compound & system & theory & remark & quadrupole coupling C_Q of ⁶⁷Zn [MHz] \\
\hline
InGaZnO₄ in the amorphous phase & Zn atom (bonded to 4 O; to 5 O without the defect; 2.48 Å from the defect) at an O vacancy (charge 0; the missing O was bonded to 3 In and 1 Zn; nearest metals In at 1.5 Å, In at 2.0 Å, In at 2.4 Å, Zn at 2.5 Å and Zn at 3.1 Å) & HSE06 on r²SCAN geometries & such values missed their lab check; a learned potential made the glass & 23.3 \\